formula  symmetry  case  theory  remark  result  measured
TiMoN  P3m1  (11-20) surface, 6.0 Å film  r2SCAN meta-GGA  -  work function 3.47 eV  -
WMo3Se8  P-6m2  neutral Se-on-Mo antisite (site 2 of 2), 36-atom cell, from the pure elements  MACE-MPA-0 (machine-learned potential)  doubtful: it includes the strain energy of another functional's geometry  E_form 4.53 eV  -
(11-20) ordered Sn0.25Si0.75C surface  P3m1  4.8 Å film  PET-MAD-S 1.6 (machine-learned potential)  -  E_surf 2.30 J/m^2  -
V2MnFe  P4/mmm  -  DFT (PBEsol)  -  enthalpy of formation -0.25 eV atom⁻¹  -
(110) delta-TiH2 surface  -  10.8 Å film  DFT (PBEsol)  -  E_surf 1.90 J/m^2  -
fcc Ag  -  substitutional gold impurity (Au_Ag), 1 in 27  r²SCAN+rVV10  doubtful  D(E) averaged from about 0.4 eV below to about 0.4 eV above E_F 0.268 states/eV per atom  -
WC  P63/mmc  -  DFT (PBEsol)  doubtful: it includes the strain energy of another functional's geometry  enthalpy of formation -0.06 eV atom⁻¹  WC (P-6m2): formation enthalpy -37.7 kJ/mol, or -0.195 eV/atom (298 K)
ordered Zr0.5Ti0.5Te2  P2/m  2D sheet, 1 layer  DFT-LDA  -  work function 5.13 eV  -
MgGeN2  P3m1  neutral interstitial germanium (Ge_i), under +1.6% of biaxial strain in the (0001) plane (on the ordered crystal's own axes), 36-atom cell  DFT (PBEsol)  -  maximum atomic displacement in the host lattice 1.394 Å  -
Mg2BeCd2Te5  Cm  -  r2SCAN meta-GGA  -  unit cell dimension a 7.749 Å; unit-cell parameter b 4.474 Å; length of lattice vector c 18.69 Å  -
(110) MnFeNi2 surface  Pmmm  4.0 Å film  DFT-LDA  not the ground state  net magnetic moment μ 1.92 Bohr magnetons per atom  -
CsRbSnI6  F-43m  -  DFT-LDA  doubtful  modulus of rigidity (Hill average) 6.85 GPa; Hill-averaged Young's modulus 18.77 GPa; Voigt-Reuss-Hill Poisson ratio ν_VRH 0.371  -
ordered In2Te1.5S1.5  P1  -  optB86b-vdW  doubtful  harmonic mean of the directional hole effective masses 0.296 m_0  -
β-K2CO3  C2/c  boron substituting for carbon (B_C), 12.5% B  DFT-LDA  -  total magnetization of the cell 0.996 μ_B; max. atomic spin moment m_s 0.335 μ_B  -
TaNbCN  P3m1  -  r2SCAN meta-GGA  -  cell volume per atom 10.9 Å³/atom  -
marcasite-type FeSe2  Pnnm  -  HSEsol  -  calculated E_g (direct) 2.172 eV  -